Computed values

Q: What does DFT (r2SCAN) give for Ag boundary self-diffusion along the Σ5 (210)[001] symmetrical tilt GB in fcc Ag (remark: this method missed its lab check; may depend on the cell's width)?
A: The migration barrier of the Ag vacancy (along [1-20]) is 0.36 eV and the migration barrier of the Ag self-interstitial (along [1-20]) is 0.42 eV.